| Crystal | Space group | Functional | Result |
|---|---|---|---|
| PaPdGa5 | P4/mmm | Eliashberg theory (on r2SCAN's linear response, with PBEsol's spin-orbit correction) | Sommerfeld coefficient γ (r2SCAN, SOC-corrected where applicable) 6.41 mJ/(mol K²); r2SCAN superconducting critical temperature from the anisotropic Eliashberg equations with any spin–orbit coupling (SOC) correction applied 0.0 K; electron-phonon interaction constant λ 0.21; superconducting critical temperature T_c from the isotropic Eliashberg equations 0.0 K; λ × mean-squared phonon energy from r2SCAN (SOC correction included, if any) 48 meV²; logarithmic average phonon frequency ω_log in r2SCAN, including any spin-orbit correction 12.9 meV |
| antiperovskite InLa3O | - | r2SCAN with the coupling to phonons | Sommerfeld coefficient γ (r2SCAN, SOC-corrected where applicable) 7.88 mJ/(mol K²) |
| Th5Ge4Se | Immm | Eliashberg theory (on r2SCAN's linear response, with PBEsol's spin-orbit correction) | Sommerfeld coefficient γ (r2SCAN, SOC-corrected where applicable) 12.74 mJ/(mol K²); r2SCAN superconducting critical temperature from the anisotropic Eliashberg equations with any spin–orbit coupling (SOC) correction applied 0.0 K; electron-phonon interaction constant λ 0.27; superconducting critical temperature T_c from the isotropic Eliashberg equations 0.0 K; λ × mean-squared phonon energy from r2SCAN (SOC correction included, if any) 68 meV²; logarithmic average phonon frequency ω_log in r2SCAN, including any spin-orbit correction 13.9 meV |
| CMo2PrSi2 | P4/mmm, no. 123 | r2SCAN with the coupling to phonons | Sommerfeld coefficient γ (r2SCAN, SOC-corrected where applicable) 11.30 mJ/(mol K²) |
| Au3In4K | P4/mmm, no. 123 | Eliashberg theory (on r2SCAN's linear response, with PBEsol's spin-orbit correction) | Sommerfeld coefficient γ (r2SCAN, SOC-corrected where applicable) 11.66 mJ/(mol K²); r2SCAN superconducting critical temperature from the anisotropic Eliashberg equations with any spin–orbit coupling (SOC) correction applied 0.6 K; electron-phonon interaction constant λ 0.53; superconducting critical temperature T_c from the isotropic Eliashberg equations 0.6 K; r2SCAN London penetration depth λ_L in the clean limit, including any SOC correction 47 nm; intrinsic coherence length ξ_0 (r²SCAN, SOC-corrected where applicable) 1171 nm |
| BaLaPd2As2 | P-3m1 | r2SCAN with the coupling to phonons | Sommerfeld coefficient γ (r2SCAN, SOC-corrected where applicable) 4.58 mJ/(mol K²) |
| AcH2 (actinium dihydride) | Fm-3m, no. 225 | Eliashberg theory (on r2SCAN's linear response, with PBEsol's spin-orbit correction) | Sommerfeld coefficient γ (r2SCAN, SOC-corrected where applicable) 2.61 mJ/(mol K²); r2SCAN superconducting critical temperature from the anisotropic Eliashberg equations with any spin–orbit coupling (SOC) correction applied 0.0 K; electron-phonon interaction constant λ 0.26; superconducting critical temperature T_c from the isotropic Eliashberg equations 0.0 K; λ × mean-squared phonon energy from r2SCAN (SOC correction included, if any) 681 meV²; logarithmic average phonon frequency ω_log in r2SCAN, including any spin-orbit correction 17.5 meV |
| Ag3Al5 | Cm, no. 8 | r2SCAN with the coupling to phonons | Sommerfeld coefficient γ (r2SCAN, SOC-corrected where applicable) 5.19 mJ/(mol K²) |
| Cu2Sc | Imma, no. 74 | r2SCAN with the coupling to phonons | Sommerfeld coefficient γ (r2SCAN, SOC-corrected where applicable) 7.85 mJ/(mol K²) |
| Lu5Pb3 | P63/mcm, no. 193 | Eliashberg theory (on r2SCAN's linear response, with PBEsol's spin-orbit correction) | Sommerfeld coefficient γ (r2SCAN, SOC-corrected where applicable) 12.00 mJ/(mol K²); r2SCAN superconducting critical temperature from the anisotropic Eliashberg equations with any spin–orbit coupling (SOC) correction applied 0.0 K; electron-phonon interaction constant λ 0.22; isotropic Eliashberg T_c (r2SCAN, SOC-corrected where applicable) 0.0 K; λ × mean-squared phonon energy from r2SCAN (SOC correction included, if any) 25 meV²; logarithmic average phonon frequency ω_log 9.2 meV |
| S2Y4Zn | Cmcm, no. 63 | r2SCAN with the coupling to phonons | Sommerfeld coefficient γ (r2SCAN, SOC-corrected where applicable) 21.22 mJ/(mol K²) |
| MoSi4W | P4/mmm, no. 123 | Eliashberg theory (on r2SCAN's linear response, with PBEsol's spin-orbit correction) | Sommerfeld coefficient γ (r2SCAN, SOC-corrected where applicable) 1.02 mJ/(mol K²); r2SCAN superconducting critical temperature from the anisotropic Eliashberg equations with any spin–orbit coupling (SOC) correction applied 0.0 K; electron-phonon interaction constant λ 0.09; superconducting critical temperature T_c from the isotropic Eliashberg equations 0.0 K; λ × mean-squared phonon energy from r2SCAN (SOC correction included, if any) 111 meV²; logarithmic average phonon frequency ω_log in r2SCAN, including any spin-orbit correction 28.8 meV |